Calculated properties

C2CdHf4Sn [P-6m2]
functional: LDA
remark: doubtful
cell volume per atom: 16.7 Å^3/atom